DFT results

At the r²SCAN+rVV10 level, one Mn atom on free-standing monolayer 1T-HfS2 with two S vacancies, one in each face and as close as they can be (at the transition state for passing through) (remark: the spin state depends on the k-mesh) shows a Hirshfeld spin population of Mn, N↑ − N↓ of 3.95 μB and a net magnetic moment (spin) of 3 μB.

According to RPBE, manganese replacing iron at the pure edge (1/2)⟨111⟩ dislocation in Fe (Im-3m, #229) (dislocation with b = 1/2⟨111⟩ lying along ⟨112⟩ in the (110) slip plane, defect–image distance 7.0 Å along the line) (remark: functionals differ widely in iron) has a Hirshfeld moment on the Mn atom at the dislocation core of 3.31 μB.

According to RPBE, Mn substituting for Co at the basal ⟨a⟩ edge dislocation in Co (P6_3/mmc, #194) (Burgers vector b = 1/3⟨11-20⟩, dislocation line ∥ ⟨1-100⟩, glide plane (0001), defect spacing along the line 8.7 Å) (remark: the guest's moment changes sign between sites or methods) has a Hirshfeld moment on the Mn atom at the dislocation core of 3.13 μB.

At the r²SCAN+rVV10 level, single Mn atom on a pristine graphene monolayer without a substrate (activated state for permeation through the membrane) (remark: the spin state depends on the k-mesh) shows a Hirshfeld spin population of Mn, N↑ − N↓ of 1.86 μB and a net magnetic moment (spin) of 1 μB.